DFT results

| compound | space group | system | functional | surface energy per unit area [J/m^2] | lab value |
|---|---|---|---|---|---|
| rock-salt vanadium monocarbide(001) surface | Fm-3m | 12.3 Å film | DFT (PBEsol) | 1.5 | VC (Fm-3m): mean surface energy 1.35 J/m² |